First-principles data

amorphous 1:1:2 indium-gallium-zinc oxide, O vacancy (charge +1) / LAK on r2SCAN geometries (remark: not checked against measurements; a learned potential made the glass; such forms are almost never the stable ones; some sites may ionize in a larger cell; some sites aren't minima in HSE06) / square root of the second central moment of the full In, Ga and H EPR hyperfine pattern (mean over 37 sites): 167.6 mT / minimum standard deviation of the full EPR spectrum due to In, Ga and H hyperfine coupling among 37 sites: 10.5 mT / greatest overall electron spin resonance rms line width due to In, Ga and H hyperfine structure among 37 sites: 555.1 mT / site-to-site scatter (1σ, 37 sites) in the standard deviation of the entire EPR pattern arising from In, Ga and H hyperfine interactions: 155.6 mT